crystal	symmetry	case	functional	result	measured
ordered Sn0.75Ge0.25Te	P2/c, no. 13	-1.5% axial strain in the [001] direction	DFT-PBEsol	reflectivity at 589 nm 76.95 %; refractive index at a wavelength of 589 nm 2.751; k at 589 nm 5.803; refractive index at a wavelength of 193 nm 1.418; k at 193 nm 2.098	-
zinc(II) oxide	P3m1, no. 156	-	hybrid DFT (HSE06)	reflectivity at 589 nm 11.62 %; refractive index at a wavelength of 589 nm 2.034; k at 589 nm 0.000; refractive index at a wavelength of 193 nm 1.892; k at 193 nm 0.339	ZnO (wurtzite, P63mc): refractive index = 2.008 (one of two listed values)
Mo2WSi3C6	P3m1	-	DFT-PBEsol	reflectivity at 589 nm 42.71 %; refractive index at a wavelength of 589 nm 3.074; k at 589 nm 2.205; refractive index at a wavelength of 193 nm 2.436; k at 193 nm 1.895	-
Cr4Mo3	C2/m, no. 12	(001) plane strained biaxially by +1.5%	DFT-PBEsol	reflectivity at 589 nm 63.07 %; refractive index at a wavelength of 589 nm 3.715; k at 589 nm 4.244; refractive index at a wavelength of 193 nm 0.812; k at 193 nm 2.627	-
Ti2Pt2S3Se5	Pm	-	TM	reflectivity at 589 nm 44.84 %; refractive index at a wavelength of 589 nm 3.360; k at 589 nm 2.314; refractive index at a wavelength of 193 nm 2.050; k at 193 nm 1.272	-
PtPdNiGa	Pmmm, no. 47	-	DFT (r2SCAN)	reflectivity at 589 nm 66.32 %; refractive index at a wavelength of 589 nm 3.181; k at 589 nm 4.506; k at 193 nm 1.796	-
YPd5Se	P4/mmm, no. 123	+3% axial strain in the [001] direction	AM05	reflectivity at 589 nm 54.54 %; refractive index at a wavelength of 589 nm 3.328; k at 589 nm 3.249; refractive index at a wavelength of 193 nm 1.444; k at 193 nm 1.726	-
LaIrSbO6	P312, no. 149	(0001) plane strained biaxially by -3%	DFT (r2SCAN)	reflectivity at 589 nm 14.70 %; refractive index at a wavelength of 589 nm 2.243; k at 589 nm 0.025; refractive index at a wavelength of 193 nm 2.576; k at 193 nm 1.198	-
SnGeIn4Se8	R3m	-	DFT (r2SCAN)	reflectivity at 589 nm 28.87 %; refractive index at a wavelength of 589 nm 3.143; k at 589 nm 0.716; refractive index at a wavelength of 193 nm 1.533; k at 193 nm 2.147	-
CrRh2Pb	I4/mmm, no. 139	(001) plane strained biaxially by -1%	DFT-PBEsol	reflectivity at 589 nm 65.25 %; refractive index at a wavelength of 589 nm 4.010; k at 589 nm 4.590; refractive index at a wavelength of 193 nm 1.584; k at 193 nm 1.952	-
Cu3PTe4	P-43m, no. 215	-	DFT-PBEsol	reflectivity at 589 nm 42.94 %; refractive index at a wavelength of 589 nm 2.581; k at 589 nm 2.296; refractive index at a wavelength of 193 nm 1.346; k at 193 nm 2.089	-
CaSn2Zn3O6	P4mm, no. 99	-	SG4	reflectivity at 589 nm 20.86 %; refractive index at a wavelength of 589 nm 2.609; k at 589 nm 0.400; refractive index at a wavelength of 193 nm 1.683; k at 193 nm 0.882	-
NiPt3Si8	Pm-3m	+2.4% biaxial strain in the (110) plane	DFT (r2SCAN)	reflectivity at 589 nm 40.12 %; refractive index at a wavelength of 193 nm 2.084; k at 193 nm 2.159	-
ordered PbSe0.5S1.5	Pmc21, no. 26	-	DFT-PBEsol	reflectivity at 589 nm 41.12 %; refractive index at a wavelength of 589 nm 4.041; k at 589 nm 1.430; refractive index at a wavelength of 193 nm 1.335; k at 193 nm 2.011	-
Co3GaAl2	I4/mmm	I4/mmm order with 67% unlike pairs	DFT (r2SCAN)	reflectivity at 589 nm 49.03 %; refractive index at a wavelength of 589 nm 2.654; k at 589 nm 2.735; refractive index at a wavelength of 193 nm 2.869; k at 193 nm 2.094	-
K2BaPtO4	I-4m2, no. 119	(001)-plane biaxial strain: +2%, cell clamped out of plane	DFT (r2SCAN)	reflectivity at 589 nm 13.88 %; refractive index at a wavelength of 589 nm 1.247; k at 589 nm 0.862; refractive index at a wavelength of 193 nm 2.408; k at 193 nm 0.788	-